With PET-MAD-S 1.6 (machine-learned potential), we obtain for In6P3As2Sb [P3m1] a lowest zone-center optical phonon frequency (negative if imaginary) of 27.79 cm^-1, a κl,avg (300 K) of 12.51 W m-1 K-1, a phonon thermal conductivity κph in the plane normal to c at 300 K of 13.51 W m-1 K-1, a c-axis lattice thermal conductivity at 300 K of 10.51 W m-1 K-1 and an average lattice thermal conductivity of the isotopically pure crystal at 300 K of 12.54 W m-1 K-1.

Calculations on Cu2B2Te3S [C2] with PBEsol yield a lowest zone-center optical phonon frequency (negative if imaginary) of 65.46 cm^-1.

With r2SCAN+D3(BJ), we obtain for chalcopyrite lithium indium telluride ((110) plane strained biaxially by +2.4%, remaining dimensions unchanged) a lowest zone-center optical phonon frequency (negative if imaginary) of 46.78 cm^-1, a mean clamped-ion dielectric constant of 6.378 and a static refractive index n(0) averaged over directions of 2.526.

Calculations on HfZr3Zn2 [P4mm] (in the HfZr3Cu2 lattice) with PET-OMat-S (machine-learned potential) yield a lowest zone-center optical phonon frequency (negative if imaginary) of 78.71 cm^-1.

With PBEsol, we obtain for Mo2Ge [P4/nmm] a lowest zone-center optical phonon frequency (negative if imaginary) of 99.88 cm^-1.

Calculations on zinc germanate [Cmmm] (in the Zn2SnO4 lattice) with MACE-MPA-0 (machine-learned potential) yield a lowest zone-center optical phonon frequency (negative if imaginary) of -102.1 cm^-1.

Calculations on SrCoO6Cl [P312] with LDA+U yield a lowest zone-center optical phonon frequency (negative if imaginary) of 135.6 cm^-1, a mean clamped-ion dielectric constant of 4.680 and a static refractive index n(0) averaged over directions of 2.163.

With PET-OMAD-S+D3(BJ) (machine-learned potential), we obtain for ZnSb2Se [R3m] a lowest zone-center optical phonon frequency (negative if imaginary) of 35.06 cm^-1.

Calculations on BeMgSe2 [P-4m2] with r2SCAN yield a lowest zone-center optical phonon frequency (negative if imaginary) of 108.5 cm^-1, a mean clamped-ion dielectric constant of 4.923, a static refractive index n(0) averaged over directions of 2.219 and a refractive index difference ne − no of -0.009.

With LDA, we obtain for PbBi2SnO6 [R3] a lowest zone-center optical phonon frequency (negative if imaginary) of 81.16 cm^-1.

Calculations on cinnabar (HgS) [P3221] (-1.6% biaxial strain in the (11-20) plane) with HSE06+D3(BJ) yield a lowest zone-center optical phonon frequency (negative if imaginary) of 34.62 cm^-1.

Calculations on CsCl2 [C2/m] with PBEsol yield a lowest zone-center optical phonon frequency (negative if imaginary) of 20.28 cm^-1.